DFT results

Crᵢ migration in Ti₅Si₃ [No. 193] was studied in DFT-r2SCAN, where its μ(Cr) in the lowest-energy state equals 2.37 μB, its ΔV_rel (ground state) equals 12.6 Å³ and its shortest Cr-Ti distance in the lowest-energy state equals 2.19 angstrom. Within PBEsol on r2SCAN geometries, Cr migration by the vacancy mechanism in TaB2 [P6/mmm] (on Ta's site, paired with a vacancy of Ta) is found to have a transition-state chromium magnetic moment of 0 μB.